Computed values

Si0.5Ge0.5(100)-(2×1), with one H on each dimer atom, MoF6 adsorbed, 1.22 nm² cell by rev-vdW-DF2//r2SCAN+rVV10 (remark: not checked against measurements; an electron probably moves on adsorption; one random arrangement of the alloy) => non-dissociative adsorption energy (negative if bound) -0.59 eV
amorphous HfO2 with 6.7 OH per nm², reaction O-H* + HfCp(OMe)3 → O-Hf(C5H5)(OMe)2* + MeOH (HfCp(OMe)3 = (cyclopentadienyl)trimethoxohafnium) at a full inhibitor layer of acetic acid (bound by AcOH + OH* → C2H3O2* + H2O; 6.7 per nm²), less one molecule per cell,, 1.19 nm² cell by HSE06-D3(BJ)//r2SCAN+rVV10 (remark: not checked against measurements; a spectator ligand has slipped on or left its metal; an unconfirmed saddle; one patch of a glass that a learned potential made; other bonds change too) => apparent barrier (transition state vs. separated reactants) 0.07 eV, ΔE‡ (from the adsorbed state) 0.90 eV, TS energy on the inhibited surface relative to that on the uninhibited surface, each at its best site 2.00 eV
bare TiN(100), reaction C5H7N2* + H2 → IMe + H* at a full inhibitor layer of 1,3-dimethylimidazol-2-ylidene (bound by IMe → C5H7N2* + ½ H2; 3.4 per nm²), 1.78 nm² cell by r2SCAN+rVV10 => d_TS(H–C) of the bond formed in the reaction 1.53 Å, H-H separation in the transition state, bond broken in the reaction 0.92 Å, shorter of the two scissile carbon–titanium bond distances at the transition state 2.30 Å, longer of the two scissile C–Ti bond lengths in the TS geometry 2.40 Å, lower bound on the imaginary frequency of the transition state 802 cm^-1, zero-point energy difference between the transition state and the separated reactants 0.12 eV
bare (111) face of platinum, tetrakis(dimethylamido)hafnium adsorbed on a full inhibitor layer of butylphosphonic acid (bound by BuPO3H2 → PC4H10O3* + ½ H2; 4.8 per nm²), supercell area of 1.67 nm² by r2SCAN+rVV10 (remark: not checked against measurements) => non-dissociative adsorption energy (negative if bound) -1.19 eV
bare (110) face of tungsten, reaction AlMe3 → AlMe2* + Me* (AlMe3 = trimethylaluminium) at a full inhibitor layer of aniline (bound by aniline → C6H6N* + ½ H2; 2.7 per nm²), less one molecule per cell,, supercell area of 1.48 nm² by r2SCAN+rVV10 => Al–C distance between the reacting atoms in the transition state 2.44 Å, Al–W distance between the reacting atoms in the transition state 2.73 Å, C–W distance between the reacting atoms in the transition state 2.33 Å
4H-SiC(0001) with 1 ML of H (one atop each surface Si), reaction Si-H* + Mo(PhEt)2 → Si-Mo(PhEt)(PhEt·H)* (Mo(PhEt)2 = bis(ethylbenzene)molybdenum), supercell area of 0.98 nm² by HSE06-D3(BJ)//r2SCAN+rVV10 (remark: not checked against measurements; a structure isn't fully relaxed; on the hexagonally stacked one of this polytype's two terraces; other bonds change too) => ΔE_r for forming the adsorbed products from the non-interacting reactants 1.95 eV
bare cubic TaN(100), distorted, tetrakis(dimethylamido)hafnium adsorbed on a full inhibitor layer of aniline (bound by aniline → C6H6N* + ½ H2; 3.9 per nm²), less one molecule per cell,, 1.54 nm² cell by rev-vdW-DF2//r2SCAN+rVV10 (remark: not checked against measurements; its electronic state is in doubt; the ideal slab's distortion is peculiar to this cell) => non-dissociative adsorption energy (negative if bound) -0.83 eV
bare Ru(0001), tetrakis(dimethylamido)hafnium adsorbed on a full inhibitor layer of 1-hexene (bound by BuCHCH2 → C6H11* + ½ H2; 4.4 per nm²), less one molecule per cell,, 1.57 nm² cell by optB88-vdW//r2SCAN+rVV10 (remark: not checked against measurements) => non-dissociative adsorption energy (negative if bound) -1.36 eV
bare Mo(110) versus dried amorphous SiO2, with strained, exposed Si and 1.4 free OH per nm², initial uptake of bis(ethylbenzene)molybdenum with no inhibitor, precursor at 10 Pa by transition-state theory on optB88-vdW//r2SCAN+rVV10 (no better than guessing on published processes) (remark: r2SCAN+rVV10 missed its lab check on sticking probabilities; first steps on ideal surfaces, not a film's selectivity; one patch of a glass that a learned potential made; the slab has a lower form; this approach missed its lab check on selectivity; uptake on Mo(110) may be too high; uptake on dried SiO2 may be too low) => log10 of the uptake rate on Mo(110) over that on dried SiO2 (150 °C) 3.3, log10 of the uptake rate on Mo(110) over that on dried SiO2 (250 °C) 3.7, log10 of the uptake rate on Mo(110) over that on dried SiO2 (350 °C) 3.9
hydroxylated wz-ZnO(0001) slab with a bridging OH surface density of 5.6 nm⁻², reaction O-H* + Hf(NMe2)4 → O-Hf(NMe2)3* + HNMe2 (Hf(NMe2)4 = tetrakis(dimethylamido)hafnium) at a full inhibitor layer of (dimethylamino)trimethylsilane (bound by SiMe3(NMe2) + H* → SiC3H9* + C2H7N; 2.8 per nm²), A = 1.44 nm², P = 10 Pa by transition-state theory on rev-vdW-DF2//r2SCAN+rVV10 (remark: not checked against measurements; the polar slab has an unscreened field; with estimated vibrations) => base-10 logarithm of the per-site net rate in s⁻¹ at 150 °C, assuming no competing reactions -41.8, base-10 logarithm of the per-site net rate in s⁻¹ at 250 °C, assuming no competing reactions -35.2, base-10 logarithm of the per-site net rate in s⁻¹ at 350 °C, assuming no competing reactions -30.8
bare (110) face of molybdenum, reaction MoF6 → MoF5* + F* at a full inhibitor layer of butanal (bound by butanal → C4H7O* + ½ H2; 5.9 per nm²), A = 1.54 nm², P = 10 Pa by transition-state theory on r2SCAN+rVV10 (remark: not checked against measurements; each molecule is taken to wait as the bound ion; from a constrained structure, not a true saddle; the inhibitors move aside, over an unknown barrier; the top may be a constrained point on the way into the layer; with estimated vibrations) => log10 of the reverse rate constant in s⁻¹ at 400 °C 0.2
bare Cu(111), reaction Hf(NMe2)4 → Hf(NMe2)3* + NMe2* (Hf(NMe2)4 = tetrakis(dimethylamido)hafnium) at a full inhibitor layer of isopropanol (bound by iPrOH → C3H7O* + ½ H2; 3.4 per nm²), less one molecule per cell,, 1.48 nm² cell, gas at 10 Pa by transition-state theory on r2SCAN+rVV10 (remark: not checked against measurements; an unconfirmed saddle; the inhibitors move aside, over an unknown barrier; the product can fall back, so it assumes a further step that takes 1 s; with estimated vibrations) => base-10 logarithm of the per-site net rate in s⁻¹ at 150 °C, assuming no competing reactions -19.2, base-10 logarithm of the per-site net rate in s⁻¹ at 250 °C, assuming no competing reactions -19.1, base-10 logarithm of the per-site net rate in s⁻¹ at 350 °C, assuming no competing reactions -19.0